First-principles data

K2TaNiSe4 [C2/c] / r2SCAN+rVV10 / density 4.66 g/cm³ / energy above competing phases 27 meV/atom / cohesive energy 4.28 eV/atom
RhPS [P2_13] / r²SCAN / density 6.07 g/cm³ / energy above competing phases 17 meV/atom / cohesive energy 4.78 eV/atom; vs lab value: RhPS (pyrite type): density 6.14 g/cm³ (298 K, X-ray density)
Ag8Hg16In7RhSe32 [P1], no spin / r2SCAN+rVV10 / density 7.00 g/cm³ / cohesive energy 2.62 eV/atom / states at Fermi level 0.018 per eV per atom
Mg2CdZnS4 [Pmn2_1] / r²SCAN / density 3.27 g/cm³ / energy above competing phases 18 meV/atom / cohesive energy 3.49 eV/atom